ωB97X-D3(BJ) gives the silylation channel of the gas-phase Nb(CH3O)5 + SiH4 reaction leading to Nb(CH3O)4(SiH3) + CH3OH a Nb-Si bond length in the first product (bond formed by the reaction) of 2.61 Å, a MBO of the newly formed Nb–Si bond in product 1 of 0.94, a charge on Nb in the first product from Hirshfeld population analysis of 0.85 e, a length of the newly formed H–O bond in the second product of 0.96 Å and a Mayer's bond order for the new hydrogen-oxygen bond in the second-listed product of 0.98.

PBE0-D3(BJ) gives gaseous Nb(SiH3)F4 a Nb-Si bond length (central atom to ligand) of 2.645 Å, a shortest Nb-F bond length (center to ligand) of 1.837 Å, a longest center-to-ligand Nb-F distance of 1.864 Å, an IAO partial charge of the central Nb atom of 1.85 e and a Bader charge of the central Nb atom of 2.56 e.

ωB97X-D3(BJ) predicts that the silylation channel of the gas-phase NbF5 + SiH4 reaction leading to Nb(SiH3)F4 + HF has a Nb-Si bond length in the first product (bond formed by the reaction) of 2.61 Å, a MBO of the newly formed Nb–Si bond in product 1 of 0.98, a charge on Nb in the first product from Hirshfeld population analysis of 0.95 e, a length of the newly formed H–F bond in the second product of 0.93 Å and a Mayer's bond order for the new hydrogen-fluorine bond in the second-listed product of 0.97.